With vdW-DF-C09, we obtain for C$_{12}$Cl$_{8}$N$_{4}$S$_{2}$ in C2/m (remark: doubtful: it relaxed to a cell whose proportions differ from the given one's by over 8%) a calculated band gap of 0.06 eV.
Calculations on BaOsGeO$_{6}$ in P312 (+1.2% shear deformation between [1-100] and [11-20]) with SCAN0 yield a calculated band gap of 2.64 eV.